| crystal | case | method | remark | result |
|---|---|---|---|---|
| amorphous In-Zn mixed oxide with a molar In-to-Zn ratio of 5:1 | O atom (neighbours In at 2.14 Å (which has 6 O), In at 2.16 Å (6 O), In at 2.17 Å (5 O), In at 2.21 Å (5 O); 3.04 Å from the defect) at an O vacancy (charge 0; the missing O was bonded to 3 In; nearest metals In at 2.3 Å, In at 2.3 Å, In at 2.4 Å, In at 2.8 Å and In at 3.2 Å), smeared by 1 eV, energy axis anchored to the peak position measured for ZnO | r2SCAN with half a core hole | not checked against measurements; a learned potential made the glass | absolute height of the 1st of 3 peaks in the oxygen K-edge absorption spectrum 1.21 Mb; O K-edge XAS peak cross-section (peak 2 of 3) 0.78 Mb; O K-edge XANES intensity at the top of peak 3 of 3 (as a cross section) 0.75 Mb |
| interstitial H in amorphous In-Ga-Sn oxide (In:Ga:Sn = 4:1:1) | charge -1, as a hydroxyl whose O is bonded to In at 2.12 Å, In at 2.16 Å, with the next O 2.42 Å from H | DFT (r2SCAN) | a learned potential made the glass; this method's wavenumbers just missed their lab check | O-H stretching mode frequency (harmonic) 3740 cm⁻¹; d_O-H 0.966 Å; net Bader charge of H 0.57 e |
| clean α-Al$_2$O$_3$(0001) | N atom (in NH2; bonded to 2 H, and to Al of the surface) of the adsorbed product of the step NH3 → NH2* + H* (NH3 dissociates at a bond to H), areal coverage of 0.73 per square nanometer | PBEsol ΔSCF on r2SCAN+rVV10 geometries | not checked against measurements; the product may have lower forms | ΔBE(N 1s) vs. gas-phase NH$_3$ (reference N bonded to 3 H) -3.08 eV |
| amorphous In-Ga-Zn-O (In:Ga:Zn = 4:2:3) | H atom (neighbours In at 2.08 Å (which has 4 O), In at 2.13 Å (5 O), In at 2.15 Å (5 O); nearest O at 2.58 and 2.73 Å) at an O vacancy holding one H (charge 0; as H on metal; the missing O was bonded to 3 In; nearest metals In at 2.0 Å, In at 2.0 Å, In at 2.3 Å, Zn at 2.8 Å and Zn at 3.0 Å) | DFT (r2SCAN) | not checked against measurements; a learned potential made the glass; it may ionize in a larger cell; this form is never the stable one in HSE06 | ¹H isotropic hyperfine coupling constant 145 MHz; A$_{min}$(¹H) (hyperfine principal value of smallest magnitude) 141 MHz; intermediate-magnitude principal value of the ¹H hyperfine tensor 142 MHz; principal hyperfine parameter A$_{ii}$ of ¹H (largest in magnitude) 151 MHz |
| gas-phase reaction SiH$_2$I$_2$ + PH$_3$ → PH$_2$SiH$_2$I + HI | - | CCSD(T)//ωB97X-D3(BJ) | the same calculation in ωB97M-V missed its lab check on activation energies; its basis overbinds saddles with such heavy atoms, so the barrier is probably too low | activation enthalpy at 298 K relative to the separated reactants on the singlet surface 112.5 kJ/mol |
| interstitial O in amorphous In-Ga oxide (In:Ga = 3:1) | mean over sites | hybrid DFT (HSE06) | a learned potential made the glass; not checked against measurements; it may sooner change its charge at most sites; a lower hop is often missed | lowest single-hop barrier (charge 0, the O-O bond passes to another pair of O) 1.45 eV |
| the aqueous cleavage of the Ge-O bond of Ge(OH)3-OSiH3 (a cluster model of SiGe's oxide) by F⁻ | no further explicit waters, etchant at 1 mol/L, associative path | r2SCAN-D4/SMD//B3LYP-D4 | this method missed its lab check; with so few waters the separated reactants lie too high, so the etchant seems too reactive | ΔG(separated reactants → reactant complex) at 25 °C -49.0 kJ/mol; Gibbs free energy of the first transition state (Ge-F bond formation) relative to the separated reactants at 25 °C -39.3 kJ/mol; Gibbs free energy of the intermediate (adduct) relative to the separated reactants at 25 °C -87.6 kJ/mol; ΔG‡(TS2) with respect to the separated reactants for Ge–O bond scission at 25 °C -19.8 kJ/mol; ΔG(separated reactants → product complex) at 25 °C -36.0 kJ/mol |
| a-InGaZnO$_4$ obtained at a quenching rate of 3 K ps⁻¹ | O atom (bonded to 1 In, 1 Ga and 1 Zn; 2.54 Å from the defect) at interstitial H (charge +1; as a hydroxyl; nearest metals Ga at 2.2 Å, Zn at 2.4 Å, Zn at 2.4 Å, Zn at 2.5 Å and In at 2.7 Å) | HSE06 on r2SCAN geometries | such values missed their lab check; a learned potential made the glass | C_Q (e²qQ/h) of ¹⁷O 4.65 MHz |